Calculated properties

| Crystal | Symmetry | Theory | ΔE_f [eV per atom] |
|---|---|---|---|
| KPt | P63/mmc | r²SCAN+rVV10 | 0.0 |
| VO(OH)2 (oxovanadium(IV) hydroxide) | Ima2 | r²SCAN+rVV10 | -1.9 |
| SmCo2C2 | I4/mmm | r2SCAN meta-GGA | -0.1 |
| HgV2O6 (mercury(II) metavanadate) | C2/m | r2SCAN meta-GGA | -2.1 |
| YZn2Ge2 | I4/mmm | r2SCAN meta-GGA | -0.4 |
| α-sodium manganese(III) oxide | - | r²SCAN+U | -2.0 |
| Rb3NaF4 | R-3m | r2SCAN meta-GGA | -2.8 |
| RbSeO2F | Cm | r2SCAN meta-GGA | -1.6 |